First-principles data

| compound | symmetry | system | theory | remark | result |
|---|---|---|---|---|---|
| ordered Hf0.5Zr0.5O2 | Pc, #7 | defect pair of a substitutional fluorine impurity at the oxygen site and an oxygen-site vacancy, polar orthorhombic phase, Hf and Zr in alternate (001) planes, charge -3, on the O site with 2 Hf at 2.04 to 2.13 Å and 1 Zr at 2.17 Å and the O site with 2 Zr at 2.04 to 2.16 Å and 1 Hf at 2.13 Å, atom: O with 2 Hf at 2.06 to 2.17 Å and 2 Zr at 2.16 to 2.77 Å, 5.4 Å from the defect | r2SCAN meta-GGA | - | net Bader charge on O in the ground state -1.34 e; defect-induced change in the Bader charge on oxygen 0.00 e |
| α-alumina | - | substitutional arsenic impurity at the oxygen site, charge state +1 | r2SCAN meta-GGA | - | O Bader charge (one atom, 4.4 Å from the defect center) -1.69 e |
| a-SiO2 functionalized with OH at 4.1 groups/nm² | - | surface O atom (bonded to Si, and to Si of the adsorbate; 0.4 Å below the adsorbate-free surface's top heavy atom) beside the adsorbed product of the step O-H* + SiH2(NEt2)2 → O-SiH2(NEt2)* + HNEt2, surface coverage 0.69 nm⁻² | r²SCAN on r²SCAN+rVV10 geometries | one small patch, and a learned potential made the glass; the surface is metastable, as it has a lower form; the product may have lower forms | net Bader charge of the oxygen atom in the ground state -1.62 e; final-state partial charge on O from Bader analysis, including the charge of the core hole -0.90 e |
| InGaZnO4 (IGZO) | P2/m, #10 | defect pair of a substitutional lithium impurity at the zinc site and a substitutional tungsten impurity at the indium site, Ga and Zn ordered in rows, charge +2, on the In site with 6 O at 2.15 to 2.21 Å, atom: O with 1 W at 1.84 Å, 1 Li at 2.22 Å and 2 In at 2.29 to 2.42 Å, 1.8 Å from the defect | r2SCAN meta-GGA | - | net Bader charge on O in the ground state -1.14 e; defect-induced change in the Bader charge on oxygen 0.14 e |